DFT results

| compound | symmetry | system | measured | functional | result |
|---|---|---|---|---|---|
| Nb₂Co₈NiTa | P3m1, #156 | - | - | DFT-PBEsol | density 10.58 g/cm³; mean distance to the nearest neighbour 2.403 Å; lattice constant a 4.632 Å; lattice constant c 7.576 Å; mean distance from the Ta site to its 16 nearest neighbours 2.734 Å |
| Ti₄Ag₃AuGa₈ | I4/mmm, #139 | - | - | DFT-PBEsol | density 8.461 g/cm³; mean distance to the nearest neighbour 2.772 Å; lattice constant a 8.102 Å; lattice constant c 7.592 Å; mean distance from the Ga site to its 12 nearest neighbours 2.805 Å |
| In₂Al₂B₃N₇ | Imm2, #44 | - | - | DFT-r2SCAN | density 5.173 g/cm³; mean distance to the nearest neighbour 1.783 Å; lattice constant a 2.913 Å; lattice constant b 2.922 Å; lattice constant c 31.23 Å; mean distance from the In site to its 4 nearest neighbours 2.107 Å |
| BaPd₂O₄ | P2₁/m, #11 | - | - | DFT-HSE06 | density 6.798 g/cm³; mean distance to the nearest neighbour 1.958 Å; lattice constant a 5.719 Å; lattice constant b 5.915 Å; lattice constant c 6.370 Å; β of the conventional cell 110.1 ° |
| Rb₂InH₅ | P4/mmm, #123 | - | - | DFT-PBEsol | density 3.196 g/cm³; mean distance to the nearest neighbour 2.191 Å; lattice constant a 6.170 Å; lattice constant c 3.968 Å; mean distance from the Rb site to its 10 nearest neighbours 2.985 Å |
| Ta₄OsFe₃ | P4/mmm, #123 | - | - | DFT-r2SCAN | density 15.09 g/cm³; mean distance to the nearest neighbour 2.675 Å; lattice constant a 4.383 Å; lattice constant c 6.199 Å; mean distance from the Os site to its 8 nearest neighbours 2.702 Å |
| Cr2Ir | Fd-3m | +1% biaxial strain in the (001) plane | - | DFT-r2SCAN | density 13.35 g/cm³; mean distance to the nearest neighbour 2.475 Å; shortest distance from Ir to its first shell of neighbours 2.734 Å; longest distance from Ir to its first shell of neighbours 2.882 Å; strain normal to the (001) plane -0.888 % |
| Zr3Rh4Ni | P4/mmm | - | - | DFT-r2SCAN | density 9.486 g/cm³; mean distance to the nearest neighbour 2.764 Å; lattice constant a 4.438 Å; lattice constant c 6.613 Å; mean distance from the Zr site to its 14 nearest neighbours 2.949 Å |
| Sc₃AlIn₂F₁₄ | Imm2, #44 | - | - | DFT-r2SCAN | density 4.006 g/cm³; mean distance to the nearest neighbour 2.059 Å; lattice constant a 6.434 Å; lattice constant b 7.950 Å; lattice constant c 10.66 Å; mean distance from the Al site to its 7 nearest neighbours 1.937 Å |
| FeCo₂Ir₂ZnGa₂ | P4̄m2, #115 | - | - | DFT-r2SCAN | density 12.37 g/cm³; mean distance to the nearest neighbour 2.545 Å |
| HfTiS₃Se | Cm, #8 | - | - | r²SCAN+D3(BJ) | density 5.173 g/cm³; mean distance to the nearest neighbour 2.474 Å; lattice constant a 13.26 Å; lattice constant b 3.550 Å; lattice constant c 6.145 Å; β of the conventional cell 116.9 ° |
| Bi₂Se₃ | P3̄m1, #164 | - | Bi2Se3 (hexagonal, R-3m): density 7.5 g/cm³ (298 K) | r²SCAN+D3(BJ) | density 7.364 g/cm³; mean distance to the nearest neighbour 2.894 Å; lattice constant a 4.135 Å; lattice constant c 9.974 Å; mean distance from the Bi site to its 6 nearest neighbours 2.961 Å |